Calculated properties

DFT-HSE06 run on ZrSr2SiO6 (Fm-3m) finished: calculated direct band gap = 5.43 eV
r²SCAN+rVV10 run on Fe2Cs3Te4F (Imm2) finished: calculated direct band gap = 0.74 eV
DFT-r2SCAN run on CaCO3-IIIb finished: calculated direct band gap = 5.63 eV
DFT-HSE06 run on Li7N2Cl (P-3m1) finished: calculated direct band gap = 2.71 eV, calculated density = 1.75 g/cm^3
DFT-HSE06 run on Mn2Li2OS2 (I4/mmm) finished: calculated direct band gap = 3.34 eV
DFT-r2SCAN run on Ni3Mg2O5 (R-3m) finished: calculated direct band gap = 2.76 eV
DFT-HSE06 run on TlSbSe2 (P2_1/m) finished: calculated direct band gap = 1.23 eV, calculated E_gap with SO coupling = 0.95 eV; vs experiment: TlSbSe2 (monoclinic, P21): band gap = 0.82 eV (single crystal)
DFT-HSE06 run on TaHgO3 (P-31m) finished: calculated direct band gap = 3.55 eV
DFT-HSE06 run on La2PbI2 (R-3m) finished: calculated direct band gap = 0.74 eV
rev-vdW-DF2 run on Pt2TeCl2 (Imm2) finished: calculated direct band gap = 0.72 eV
DFT-PBE run on Sc4Ba3O9 (R-3m) finished: calculated direct band gap = 3.63 eV
DFT-HSE06 run on AlZnSbTe (R3m) finished: calculated direct band gap = 2.05 eV
DFT-HSE06 run on CsBiOF2 (Pnma) finished: calculated direct band gap = 4.60 eV
HSEsol run on ordered Ba0.5Sr0.5O (R-3m) finished: calculated direct band gap = 4.18 eV, calculated density = 5.89 g/cm^3, formation energy with respect to competing phases = 12 meV per atom
DFT-HSE06 run on PbMgSiTe4 (I-4) finished: calculated direct band gap = 1.38 eV
DFT-PBE run on CrSeCl (P3m1) finished: calculated direct band gap = 1.55 eV
DFT-HSE06 run on MgBe3SiC3 (P21/m) finished: calculated direct band gap = 2.77 eV
r²SCAN+rVV10 run on CrRb2P2 (C2/m) finished: calculated direct band gap = 0.29 eV
DFT-r2SCAN run on VMg3CaO5 (R3m) finished: calculated direct band gap = 1.59 eV
HSEsol run on AuCuCs2Cl6 (I4/mmm) finished: calculated direct band gap = 1.43 eV, calculated E_gap with SO coupling = 1.44 eV, calculated density = 4.39 g/cm^3, formation energy with respect to competing phases = 6 meV per atom
DFT-HSE06 run on gamma-CdO2H2 finished: calculated direct band gap = 3.56 eV
HSEsol run on InCs2H3 (P-3m1) finished: calculated direct band gap = 1.60 eV, calculated density = 3.87 g/cm^3, formation energy with respect to competing phases = 27 meV per atom
DFT-HSE06 run on Cs2GeI2Cl4 (I4/mmm) finished: calculated direct band gap = 1.62 eV
HSEsol run on InLi3K2Te4 (P4_2/nnm) finished: calculated direct band gap = 2.28 eV, calculated E_gap with SO coupling = 2.06 eV, calculated density = 4.01 g/cm^3, formation energy with respect to competing phases = -4 meV per atom